DFT results

At the r2SCAN+rVV10 level, rhombohedral HfI₆In₂ (R3̄) shows a magnitude of CQ(Hf) of 117 MHz, a highest NQR transition frequency for Hf of 25.1 MHz, an electric field gradient (EFG) Vzz at iodine nuclei of 15.2 ×10²¹ V/m², a ηQ(I) of 0.20, a magnitude of CQ(I) of 252 MHz and a highest NQR transition frequency for I of 75.1 MHz.
At the r2SCAN+rVV10 level, rhombohedral La₃S₈Tl₃Zr (R3̄m) shows an electron effective mass for density of states calculations of 1.1 m_0, an effective density of states in the conduction band at room temperature of 3e+19 per cm³, an energy of the next conduction band above the lowest one of 0.40 eV, a hole effective mass mh* of 0.53 m_0, a m*_DOS,h of 0.58 m_0 and an effective density of states for holes at room temperature of 1.1e+19 per cm³.
According to r2SCAN, orthorhombic Ba₃Bi₂CaO₉ (Immm) has a density of 7.09 g/cm^3.
At the r2SCAN level, CaAu3Bi (Cmcm) shows a Ca 3d partial density of states at the Fermi level per eV per Ca atom of 0.38, an Au 5d partial density of states at the Fermi level per eV per Au atom of 0.082, a Bi 6s partial density of states at the Fermi level per eV per Bi atom of 0.018 and a Bi 6p partial density of states at the Fermi level per eV per Bi atom of 0.71.
According to r2SCAN+rVV10, tetragonal Ag₂Bi₄LaY (P4mm) has a Re(ε) at 633 nm of 5.0 and an imaginary part of the dielectric constant at a wavelength of 633 nm of 22.
According to r2SCAN, orthorhombic AlAuCu₂ (Pmmn) has an electric field gradient (EFG) Vzz at copper nuclei of -0.86 ×10²¹ V/m², a ηQ(Cu) of 0.00, a magnitude of CQ(Cu) of 4.60 MHz, a highest NQR transition frequency for Cu of 2.30 MHz, an electric field gradient (EFG) Vzz at aluminum nuclei of -0.60 ×10²¹ V/m² and a ηQ(Al) of 0.90.
According to r2SCAN+U, orthorhombic AsMnO₄ (Pnma) has an electric field gradient (EFG) Vzz at manganese nuclei of 2.47 ×10²¹ V/m², a ηQ(Mn) of 0.74, a magnitude of CQ(Mn) of 19.7 MHz, a highest NQR transition frequency for Mn of 5.44 MHz, an electric field gradient (EFG) Vzz at arsenic nuclei of -1.96 ×10²¹ V/m² and a ηQ(As) of 0.38.
According to r2SCAN, monoclinic Ga₉Ir₃Sr₂ (C2/c) has a number of electrons in occupied 5d states per Ir atom of 8.1, a band center ε_5d − EF of occupied Ir states of -2.89 eV, a number of electrons in occupied 4s states per Ga atom of 1.1, a band center ε_4s − EF of occupied Ga states of -6.60 eV, a number of electrons in occupied 4p states per Ga atom of 2.2 and a band center ε_4p − EF of occupied Ga states of -3.62 eV.
At the r2SCAN+rVV10 level, orthorhombic C₁₅H₁₁NS (Cmc2₁) shows a computed smallest valence-to-conduction band separation at the same k-point of 2.53 eV.
At the r2SCAN level, orthorhombic CaZn₃ (Pnma) shows a spectral reflectance R(λ) at 450 nm of 62 %, a spectral reflectance R(λ) at 550 nm of 60 %, a spectral reflectance R(λ) at 633 nm of 64 % and a spectral reflectance R(λ) at 650 nm of 65 %.
At the r2SCAN level, tetragonal FePd₆Sb (P4/mmm) shows a Fe 3d partial density of states at the Fermi level per eV per Fe atom of 0.40, a Pd 4d partial density of states at the Fermi level per eV per Pd atom of 0.31, a Sb 5s partial density of states at the Fermi level per eV per Sb atom of 0.028 and a Sb 5p partial density of states at the Fermi level per eV per Sb atom of 0.34.
At the r2SCAN level, hexagonal AlRhU (P6̄2m) shows an unscreened free-electron (Drude) plasma energy of 1.32 eV, a first (lowest) plasmon energy of 15.10 eV, an αs (opaque sample) of 43 %, a T_vis of a 10 nm film of 21 % and an average interband contribution to Im(ε) in the 800–2500 nm range of 45.